First-principles data

With HSE06, we obtain for In₃Zn (Pm3̄m, #221) (remark: doubtful: differences from other cells or methods may come from unequal k-meshes, smearings or other settings) a mean density of states in a window of roughly ±0.2 eV centred on EF of 0.358 states/eV per atom and a mean magnitude of the group velocity on the Fermi surface of 15.73 10⁵ m/s.